First-principles data

With B3LYP-D4/C-PCM with 12 explicit outer waters, we obtain for aqueous [Ru(NO2)(H2O)5]²⁺ (octahedral, doublet, ligand bound by 1 N; ligand, in any protonation state: nitrite) a mean bond length from Ru to the ligand's N of 2.013 Å, a mean bond length from Ru to water of 2.061 Å, a number of hydrogen bonds donated to the outer waters of 10 and a number of hydrogen bonds accepted from the outer waters of 4.